Calculated properties

DFT-r2SCAN run on the Σ25 (534)[11-2] symmetric tilt grain boundary in diamond-cubic Si finished: r_min(Si–Si) = 2.27 Å
DFT-r2SCAN run on silicon incorporated on the molybdenum sublattice at the [11̄0]-axis (112) symmetric tilt grain boundary of C11b-phase MoSi₂, solute coverage of 4.89 nm⁻² finished: min. Si-Si interatomic distance, d_min = 2.41 Å, shortest silicon-molybdenum distance = 2.52 Å, q_Bader(Si solute) = -0.05 e, expansion normal to the boundary relative to the clean boundary = 0.46 Å
DFT-r2SCAN run on C11b WSi₂ (311) twin boundary finished: min. Si-Si interatomic distance, d_min = 2.42 Å, shortest silicon-tungsten distance = 2.43 Å, min. W-W interatomic distance, d_min = 2.67 Å
DFT-r2SCAN run on TiSi₂ [Fddd], C54 phase, b < a < c, uniaxial tension along [101], all other stress components relaxed finished: d_min(Si–Si) at peak stress (neighbor pairs of the unstrained lattice) = 2.45 Å, largest separation of initially neighboring silicon atoms at the highest stress reached = 2.84 Å, minimum Ti–Si distance at maximum stress among atoms that are neighbors in the unstrained crystal = 2.63 Å, maximum Ti–Si bond length at peak stress (bonds as defined in the unstrained crystal) = 2.90 Å